First-principles data

Q: What does HSE06 give for LiTlCl₄ (P-42c)?
A: The formation energy per atom is -1.15 eV/atom.

Q: What does r2SCAN give for Mo2FeB2 (Immm)?
A: The net magnetization is 0.00 μB per atom.

Task: estimate the r2SCAN+rVV10 result for HgIn₂SeS₃ (Ima2).
Answer: theoretical band-gap energy 0.57 eV

Task: estimate the r2SCAN result for Rb2Au2ZnAs2 (C2/m).
Answer: ρ 5.38 g/cc and ΔE vs. competing phases 3 meV/atom

Q: What does r2SCAN+U give for Na₂NiFe₂O₅ (C2/m)?
A: The maximum atomic magnetic moment μ_max is 3.88 μB, the magnetisation μ_0M is 0.00 T and the energy advantage of parallel spin alignment over the best alternative arrangement is -66 meV per magnetic atom.

Q: What does HSE06 give for RbHBrF (Ima2)?
A: The theoretical E_g^dir is 5.54 eV.

Task: estimate the PBE result for YbMgAg (Pnma).
Answer: net magnetization 0.00 μB per atom

Q: What does r2SCAN+U give for Rb₂MoTeF₅ (P1)?
A: The theoretical band-gap energy is 0.83 eV.